## vanadium niobium oxide VNbO$_4$ in P$\bar{4}$2$_1$m, (1 0 0) face, 9.4 Å film
DFT-PBEsol results
magnetic moment: 0.33 μ_B/atom

## InSbSe$_3$, neutral selenium vacancy (VSe) (next to 3 Sb) in a sheet, 35-atom cell
DFT-PBEsol results
remark: doubtful
ionization potential: 5.52 eV

## Al$_3$BAs$_4$ in R3m, neutral aluminum vacancy (VAl) (site 3 of 3), 32-atom cell
RPBE results
computed occupied-unoccupied gap: 0.000 eV

## Pb$_4$Zr$_2$HfSnO$_{12}$ in I4mm
RPBE results
remark: doubtful: it includes the strain energy of another functional's geometry
enthalpy of formation: -2.08 eV per atom

## bixbyite In2O3 in Ia-3, neutral H interstitial, 40-atom cell
DFT-PBEsol results
greatest distance moved by any host atom: 0.358 Å

## niobium iridium silicide NbIrSi in Pnma, (1 0 0) face, 9.6 Å film
DFT-PBEsol results
work function φ: 4.87 eV

## TaNbN2 in P-6
revPBE results
N(E) within ~0.4 eV of E$_F$: 0.116 states/eV per atom

## Ga$_3$AsSb$_2$ in P3m1, neutral arsenic vacancy (VAs), under +3% of biaxial strain in the (0001) plane ({111} on the underlying cubic axes), 24-atom cell
rSCAN results
remark: doubtful
N(E) within ~0.4 eV of E$_F$: 0.149 states/eV per atom